Calculated properties

Calculations on a neutral V_O center in Ruddlesden-Popper Sr3Mo2O7 with r2SCAN meta-GGA yield a ΔM_tot per vacancy of 0.02 μ_B.
Calculations on a neutral Te vacancy in defect chalcopyrite ZnGa2Te4 in I-4 with r2SCAN meta-GGA yield a ΔM_tot per vacancy of 0.00 μ_B.
Calculations on a neutral O vacancy in CrTaO4 in I41md with r2SCAN meta-GGA yield a ΔM_tot per vacancy of 0.00 μ_B.
With r2SCAN meta-GGA, we obtain for a neutral V_O center in orthorhombic Ti3Sn7O20 in Cmmm a ΔM_tot per vacancy of 0.00 μ_B.